Calculated properties

cubic Nb6InSn (space group No. 200), -2% axial strain in the [001] direction
functional: GGA-PBEsol
electronic density of states near the Fermi level (within about 0.2 eV): 1.424 states/eV per atom
stress along the uniaxial loading direction (positive for tension): -3.964 GPa

rhombohedral VMoO2 (space group No. 166)
functional: GGA-PBEsol
electronic density of states near the Fermi level (within about 0.2 eV): 0.637 states/eV per atom
average electron speed at the Fermi level: 3.500 10⁵ m/s

zirconium sulfocarbide MAX phase, +3% biaxial strain parallel to (10-10), zero out-of-plane strain
functional: r²SCAN
electronic density of states near the Fermi level (within about 0.2 eV): 0.217 states/eV per atom
E_strained − E_unstrained: 34.22 meV/atom
half-trace of the in-plane stress tensor (compression negative): 10.98 GPa

tetragonal Sn4Pb (space group No. 87)
functional: HSE
remark: doubtful
electronic density of states near the Fermi level (within about 0.2 eV): 0.409 states/eV per atom

tetragonal Nb3Mo4Cu (space group No. 139)
functional: LDA (VWN)
electronic density of states near the Fermi level (within about 0.2 eV): 0.924 states/eV per atom

rhombohedral BaIrGe2 (space group No. 166)
functional: OFR2
electronic density of states near the Fermi level (within about 0.2 eV): 0.607 states/eV per atom
average electron speed at the Fermi level: 4.189 10⁵ m/s

Sc2PBi (space group P63/mmc), at 1.5 GPa
functional: HISS
electronic density of states near the Fermi level (within about 0.2 eV): 0.191 states/eV per atom

triclinic Ti5Cr (space group No. 2)
functional: optB88-vdW
electronic density of states near the Fermi level (within about 0.2 eV): 1.298 states/eV per atom

monoclinic tungsten diphosphide, -1.5% axial strain in the [100] direction
functional: HSEsol
electronic density of states near the Fermi level (within about 0.2 eV): 0.154 states/eV per atom
E_strained − E_unstrained: 4.574 meV/atom
stress along the uniaxial loading direction (positive for tension): -6.954 GPa

tetragonal YTa2Si2C (space group No. 123), with the lattice vectors of YMo2Si2C
functional: SCAN+rVV10
electronic density of states near the Fermi level (within about 0.2 eV): 0.360 states/eV per atom

trigonal VWS2Te2 (space group No. 156)
functional: r2SCAN+rVV10+SOC
electronic density of states near the Fermi level (within about 0.2 eV): 0.188 states/eV per atom
largest local spin magnetic moment μ_spin: 1.069 Bohr magnetons
magnitude of the largest atomic orbital magnetic moment: 0.015 Bohr magnetons

TiWSe2Te2 (space group P3m1)
functional: rVV10
electronic density of states near the Fermi level (within about 0.2 eV): 0.353 states/eV per atom

orthorhombic ScPb (space group No. 63)
functional: DFT-LDA
electronic density of states near the Fermi level (within about 0.2 eV): 0.627 states/eV per atom
average electron speed at the Fermi level: 4.126 10⁵ m/s

Ti6ZnSn (space group Pm-3)
functional: SCAN
electronic density of states near the Fermi level (within about 0.2 eV): 1.108 states/eV per atom

cubic TaW2 (space group No. 227), with the lattice vectors of TaV2
functional: SOGGA
electronic density of states near the Fermi level (within about 0.2 eV): 0.897 states/eV per atom

tetragonal SrSnP (space group No. 129)
functional: optB88-vdW
electronic density of states near the Fermi level (within about 0.2 eV): 0.279 states/eV per atom